At the hybrid DFT (HSE06) level, orthorhombic YScTi₂V₂Ir₄ (C222) shows an atomic volume of 18.0 Å^3/atom. At the hybrid DFT (HSE06) level, orthorhombic silver zinc tin sulfide (Pmc2₁) shows a computed band gap of 1.15 eV. At the LDA (VWN) level, a (0001) film of FeCo4 (about 8 Å thick ({111} on the underlying cubic axes)) shows a magnetic moment of 1.91 μB/atom. At the DFT (PBEsol) level, monoclinic HgSb₂Se₂Cl₂ (C2/m) shows a Debye temperature Θ_D from the average sound velocity of 133.9 K.